First-principles data

Formula	Space group	Case	Functional	Surface formation energy [J m⁻²]
Hg3Zn2SeTe4	R3m	(11-20) surface, 4.4 Å film	MACE-MPA-0 (machine-learned potential)	0.07